PBE run on CdBe₄SSe₄ [Imm2, no. 44] (remark: doubtful) finished: mean electron effective mass = 0.50 electron masses
PBE run on GaAlAsSb [P3m1, no. 156], under uniaxial strain of +1.2% in the [11̄00] direction finished: energy relative to the unstrained cell = 0.868 meV/atom, uniaxial stress, positive in tension = 0.940 GPa